DFT results

Calculations on C interstitial at the C-core 90° basal Shockley partial dislocation in hexagonal SiC (silicon carbide) (No. 186) (4H polytype, Burgers vector 1/3⟨1-100⟩, line along ⟨11-20⟩, glide plane (0001), core structure: glide set, with the single-period reconstruction, one defect per 12.3 Å of line) with r2SCAN (remark: not checked against measurements) yield a transition level above the bulk valence band (0/-1, at the core) of 1.81 eV, a transition level above the bulk valence band (+2/+1, in the bulk) of 0.63 eV, a transition level above the bulk valence band (+1/0, in the bulk) of 1.13 eV, a transition level above the bulk valence band (0/-1, in the bulk) of 2.22 eV and a transition level above the bulk valence band (-1/-2, in the bulk) of 2.32 eV. With r2SCAN, we obtain for O_Sb at the Al core of the 90° Shockley partial dislocation in cubic AlSb (aluminum antimonide) (No. 216) (Burgers vector 1/6⟨112⟩, line along ⟨110⟩, glide plane (111), core structure: glide set, with the double-period reconstruction, one defect per 17.5 Å of line) (remark: not checked against measurements) a transition level above the bulk valence band (+1/-1, in the bulk) of 0.53 eV. Calculations on Si_Al at the As core of the 30° Shockley partial dislocation in cubic AlAs (aluminum arsenide) (No. 216) (Burgers vector 1/6⟨112⟩, line along ⟨110⟩, glide plane (111), core structure: glide set, with its core atoms paired along the line, one defect per 16.1 Å of line) with r2SCAN (remark: not checked against measurements; includes the potential of a charged line, which depends on the cell) yield a transition level above the bulk valence band (+1/-1, at the core) of 0.76 eV.